DFT (LDA) predicts that TiGeSi (space group Fdd2, #43) has an a-axis lattice constant of 4.845 Å, a cell length b of 8.548 Å, a unit cell dimension c of 8.301 Å, a D_calc of 5.742 g/cc, an average nearest-neighbor distance of 2.549 Å and a minimum nearest-neighbour distance of 2.547 Å.
PBE+D3(BJ) gives neutral Vac_S (next to 3 W) in WVS4 (space group P-6m2, #187) (24 atoms per supercell) an electronic DOS in a window of about ±0.4 eV centered on the Fermi energy of 0.341 states/eV per atom, a spin polarization near the Fermi level of -21.70 %, a net spin magnetisation per cell of 3.128 μ_B and a maximum site-projected spin moment of 0.725 μ_B.
DFT-PBE gives SnSi5GeC5 (space group Pm) an electronic DOS in a window of about ±0.4 eV centered on the Fermi energy of 0.081 states/eV per atom and a ΔE_mix vs. Pm SnSi5Ge6 and Pm SnSi5C6 of 243.3 meV atom⁻¹.
DFT-PBEsol gives neutral V_Ba in Ba2ZrTiO6 (space group Fm-3m, #225) (40-atom cell, chemical potentials of the pure elements) (remark: doubtful: it includes the strain energy of another functional's geometry) an E_form of 8.92 eV.
DFT-PBE predicts that a (100) slab of ordered Hf0.5Zr0.5S2 (space group I-4m2, #119) (7.6 Å thick layer) has an ionisation energy of 5.78 eV.
revTPSS predicts that a two-dimensional crystal of SnBiSbTe4 (space group R3m, #160) (number of layers: 2) (remark: doubtful) has a conduction band minimum below the vacuum level of 4.45 eV.
PBE+D3(BJ) predicts that neutral V_Te (next to 3 Ga) in In3GaTe2Se2 (space group P3m1, #156) (32 atoms per supercell) has an average outward movement of the atoms coordinating the defect site of -0.172 Å and a largest host-atom relaxation distance of 0.631 Å.
DFT (LDA) gives the (11-20) surface of Co2Pd (space group P-3m1) (6.6 Å film) an E_vac − E_F of 4.56 eV.
DFT-PBE gives a (100) slab of MnFeNi2 (space group I-4m2, #119) (3.6 Å thick layer) a specific surface energy of 1.94 J/m^2.
DFT-r2SCAN gives Pt3TeSe3S2 (space group R3, #146) (remark: doubtful: it includes the strain energy of another functional's geometry) a ΔE_mix vs. R3 Pt3Se4S2 and R3 Pt3Te4S2 of -1.994 meV atom⁻¹.
PBE+D3(BJ) gives neutral V_Zn in MgCd2ZnS4 (space group P3m1, #156) (32 atoms per supercell) a net spin magnetisation per cell of 1.971 μ_B and a maximum site-projected spin moment of 0.282 μ_B.
DFT-PBE gives a (010) slab of CoFe (space group Cmmm, #65) (12.1 Å thick layer) a specific surface energy of 2.28 J/m^2.
DFT (LDA) predicts that Pb4SSe2Te (space group Pmmm) (remark: doubtful) has an isotropic shear modulus μ (Hill approximation) of 33.20 GPa, a Hill Young's modulus E_H of 83.64 GPa, a Poisson's ratio from the Hill-averaged bulk and shear moduli of 0.260, a polycrystalline longitudinal elastic wave velocity v_l of 3.445 km s⁻¹, a transverse elastic wave velocity in the polycrystal of 1.963 km s⁻¹ and an elastic-constant Debye temperature T_D of 214.9 K.
vdW-DF-cx predicts that a neutral Sn vacancy in SnGeSb2Te5 (space group Cm) (36-atom cell, from the pure elements) (remark: doubtful: it includes the strain energy of another functional's geometry) has an E_form of 1.64 eV.
PET-MAD-S 1.6 (machine-learned potential) predicts that HfGeSi4N8 (space group I-4, #82) has a formation energy of -1.05 eV per atom.
DFT (LDA) gives neutral C_i in ScTaB4 (space group Pmmm, #47) (24 atoms per supercell) an electronic DOS in a window of about ±0.4 eV centered on the Fermi energy of 0.176 states/eV per atom.